DFT results

Q: What does r2SCAN with HSE06 band edges give for the point defect Fᵢ in monoclinic SrAlF₅ (No. 14)?
A: The emission width at 300 K (electron capture at charge 0) is 0.96 eV.